[RPBE//rev-vdW-DF2] SiH₃Cl* → SiH₂Cl* + H* step on Si-terminated NiSi₂(111) at a CH₂CHCH₂ precoverage of 5.2 nm⁻², 1.15 nm² of surface per periodic cell (remark: the layer has a lower arrangement that the search missed; the surface itself rearranges; the layer rearranges into a higher form than its reference, and a lower one may exist; the search may have missed a lower arrangement of the layer): ETS relative to the gas-phase reactant = 2.41 eV, transition-state destabilisation relative to the clean surface, both energies referenced to the gas (positive = less stable) = 1.65 eV
[rev-vdW-DF2] reaction AlCl3* → AlCl2* + Cl* on Al-terminated RuAl(100) precovered with 2.5 Me-amd per nm², 1.61 nm² cell, Me-amd: N,N'-dimethylacetamidinate (remark: this method missed its lab check on clean surfaces' barriers; the barrier may be too high, as the path starts above the reactants' lowest state; the saddle has no imaginary mode on a rigid slab): ETS relative to the gas-phase reactant = -1.89 eV
[RPBE//rev-vdW-DF2] CH₃CH(CH₃)OH* → CH₃CH(CH₂)OH* + H* on Mo(110) already carrying 2.9 × 10¹⁴ (CH₃)₃CN/cm², 1.75 nm² of surface per periodic cell: ETS relative to the gas-phase reactant = 2.07 eV
[rev-vdW-DF2] decomposition of adsorbed TiCl₄ to adsorbed TiCl₃ and adsorbed Cl on aluminum-terminated Al₃Ti(110) with 17.1 preadsorbed aluminum atoms per square nanometer, 1.4 nm² of surface per periodic cell (remark: this method missed its lab check on clean surfaces' barriers; DFT didn't follow the whole path): ETS relative to the gas-phase reactant = -0.49 eV, transition-state destabilisation relative to the clean surface, both energies referenced to the gas (positive = less stable) = 1.29 eV
[RPBE//rev-vdW-DF2] the reaction SiH3CH3* → CH3* + SiH3* on Si-terminated NbSi2(10-12) precovered with 9.1 Cl per nm², 1.53 nm² cell (remark: the layer has a lower arrangement that the search missed; the surface itself rearranges; the layer rearranges into a lower form than its reference; the search may have missed a lower arrangement of the layer; may include a further rebuilding of the surface; only an estimate, as no saddle converged): ETS relative to the gas-phase reactant = 2.27 eV
[RPBE//rev-vdW-DF2] I loss from MoI₄* to give MoI₃* and I* on the Si-terminated (112) facet of tetragonal-phase MoSi₂ already carrying 7.3 H adatoms per nm², 1.24 nm² of surface per periodic cell (remark: the surface itself rearranges; the layer rearranges into a higher form than its reference, and a lower one may exist): ETS relative to the gas-phase reactant = 0.21 eV
[RPBE//rev-vdW-DF2] reaction CH₃CH₂I* → C₂H₅* + I* on Ru(0001) precovered with 1.3 hfac per nm², 1.59 nm² cell, hfac: hexafluoroacetylacetonate (remark: any barrier to entering the layer is left out; further bonds break past the saddle): ETS relative to the gas-phase reactant = -0.33 eV
[RPBE//rev-vdW-DF2] the reaction Ir(MeCp)(cod)* → Ir(MeCp)* + cod* on Ir(111) precovered with 3.7 NH per nm², 1.61 nm² cell, cod: 1,5-cyclooctadiene (remark: the layer has a lower arrangement that the search missed; the layer rearranges into a higher form than its reference, and a lower one may exist; the search may have missed a lower arrangement of the layer; the path may rise further; only an estimate, as no saddle converged): ETS relative to the gas-phase reactant = 2.88 eV